compound; case; functional; remark; ⁶⁷Zn quadrupolar coupling constant C_Q [MHz]
a-InGaZnO4 model prepared by cooling at 3 K/ps; "Zn atom (bonded to 4 O; to 5 O without the defect; 2.57 Å from the defect) at interstitial H (charge -1; as a hydroxyl; nearest metals Ga at 2.3 Å, Zn at 2.5 Å, Zn at 2.6 Å, In at 3.0 Å and Zn at 3.1 Å)"; HSE06 on r2SCAN geometries; "such values missed their lab check; a learned potential made the glass; it may ionize in a larger cell; metals trap two of the electrons, and in HSE06 such forms are almost never as stable as charge +1"; 20.4